Calculated properties

We ran r²SCAN on MoSi2-type Au2Al and found that its lowest zone-center optical phonon frequency (negative if imaginary) is 86.25 cm⁻¹.

We ran LDA on TiCrN2 (titanium chromium nitride) (No. 12) and found that its electronic density of states near the Fermi level (within about 0.4 eV) is 0.570 states/eV per atom, its spin polarisation near the Fermi level is 17.43 % and its largest single-site spin moment (m_max) is 2.094 Bohr magnetons.

We ran r²SCAN on Nb8AsP7 (No. 35) (under 3 GPa) and found that its calculated energy gap is 0.00 eV.

We ran r2SCAN+SOC on TiTa2Mo5 (I4/mmm) and found that its formation energy per atom is -0.14 eV/atom.